First-principles data

[r2SCAN+rVV10 on rescaled r2SCAN geometries] CuAl2 [I4/mcm], I bound to the Cu vacancy, 3 Cu and 10 Al around I, one Al hop giving V_Al + Al_Cu, vacancy E_f included, I uptake from HI with H2 evolution, removed Cu relative to its elemental phase (remark: not checked against measurements): energy of solution ΔE_sol (ZPE not included) = 3.44 eV, energy of dissolution (r2SCAN ZPVE included) = 3.45 eV